Computed values

## Ta2O5 in Cmmm, neutral O vacancy (site 2 of 3), 28-atom cell, Ta-rich
MACE-MPA-0 (machine-learned potential) results
ΔEf: 1.41 eV

## Mg1 Rh1 Zr1 in P4/nmm, substitutional Ag impurity at the Mg site, 1-in-18 replacement
DFT (r2SCAN) results
unit-cell parameter a: 3.269 Å
c: 10.17 Å
average of the 14 shortest interatomic distances from the doping site: 3.054 Å
relative variation of the volume per atom: -0.364 %

## CdZnSSe in Pmm2, neutral S vacancy (site 1 of 3), 24-atom cell, from the pure elements
r2SCAN+D3(BJ)-ATM results
ΔEf: 3.29 eV

## Mo1 N2 W2 Zr1 in P4mm, (110) face, 4.3-Å-thick slab
HSE12+SOC results
remark: doubtful: it includes the strain energy of another functional's geometry
surface energy σ: 1.99 J/m²

## As2 S1 Sc3 in Immm, (001) face, 11.3-Å-thick slab
mBEEF results
DOS near EF (about ±0.2 eV): 0.454 states/eV per atom

## Ag4 Au10 Hf1 Zr1 in Cmmm
DFT (PBEsol) results
DOS near EF (about ±0.4 eV): 0.365 states/eV per atom
ΔE_mix vs. I4/mmm ZrAu5Ag2 and I4/mmm HfAu5Ag2: 0.130 meV/atom

## Ta2NbP, (010) film, about 14 Å thick (on the ordered crystal's own axes)
GAM results
DOS near EF (about ±0.2 eV): 0.692 states/eV per atom

## As2O3 in C2, sheet, 3 layers
HSE06+D3 results
theoretical bandgap: 4.85 eV
lab value: bulk As2O3 (monoclinic, P21/c): band gap = 4.0 eV

## As3 Mg1 Rh6 Si1 in P-6m2, neutral missing As atom, 33-atom supercell, referenced to the pure elements
DFT (r2SCAN) results
ΔEf: 2.44 eV

## Sc4ZrRu5 in P4/mmm, (110) surface, 4.5 Å film
DFT (r2SCAN) results
electron work function: 3.90 eV

## Hg1 S1 Se2 Zn2 in Cm
DFT-LDA results
remark: doubtful: the gap is so narrow that the bands may be inverted
average electron effective mass: 0.04 m_0

## Cd1 F6 Li1 Rb2 in Fm-3m, neutral interstitial Rb, calculated in a cell of 40 atoms
DFT-LDA results
remark: doubtful: the average over energy may be far from the value at the Fermi level itself, and can even change the other way
DOS near EF (about ±0.4 eV): 0.532 states/eV per atom